DFT results

Task: estimate the SevenNet-l3i5 (machine-learned potential) result for AuF₆Y in R3̄ (remark: doubtful: it relaxed to a cell whose proportions differ from the given one's by over 8%).
Answer: lowest optical phonon at the zone centre (negative if imaginary) -163.3 cm⁻¹

Task: estimate the HISS result for Rh₃Sn in I4/mmm.
Answer: lowest optical phonon at the zone centre (negative if imaginary) 102.1 cm⁻¹

Q: What does HSEsol give for PbP2O6 in C2/m?
A: The lowest optical phonon at the zone centre (negative if imaginary) is -520.3 cm⁻¹.

Task: estimate the HSE06 result for EuAgSeF in P4/nmm (+2% uniaxial strain along [110]).
Answer: lowest optical phonon at the zone centre (negative if imaginary) 43.88 cm⁻¹